At the MACE-MPA-0 (machine-learned potential) level, the (0001) face of alpha-Ga<sub>2</sub>O<sub>3</sub> (6.7 Å thick film) shows a surface energy of 0.90 J/m2.